Computed values

| formula | case | theory | remark | EB(O 1s) (adsorbate-free surface E_vac = 0, calibrated to one experimental line) [eV] | EB(O 1s) − EB(substrate O 1s) [eV] |
|---|---|---|---|---|---|
| HfO2(-111) (monoclinic, hydroxylated, 2.3 terminal OH nm⁻² + 2.3 bridging OH nm⁻²) | surface O atom (bonded to H and Hf, and to Si of the adsorbate; 0.2 Å above the adsorbate-free surface's top heavy atom) beside intact adsorbed SiH2, coverage 0.76 per nm² | PBEsol ΔSCF on r2SCAN+rVV10 geometries | its lab check passed, but had no case like this | 537.79 | 2.44 |